## Mn<sub>3</sub>Ir (Pm-3m)
r2SCAN meta-GGA results
remark: doubtful
net magnetic moment: 2.3 μB/atom